[rev-vdW-DF2] AlB2-type HfB2, titanium substitutional on hafnium (TiHf), 1/8 substitution (remark: doubtful: it includes the strain energy of another functional's geometry): substitution energy = 0.2 eV
[r²SCAN+rVV10] W3MoS2Te6 (No. 25), antimony substitutional on tungsten (SbW) (site 3 of 3), 1/6 substitution (remark: doubtful): substitution energy = 2.8 eV
[HSE] Ta2AlC MAX phase (P63/mmc), Fe substituting for Al, 1 in 8: substitution energy = 1.0 eV
[AM05] TiS2 (No. 141), phosphorus substitutional on sulfur (PS), 1/32 substitution (remark: doubtful: it includes the strain energy of another functional's geometry): substitution energy = 2.2 eV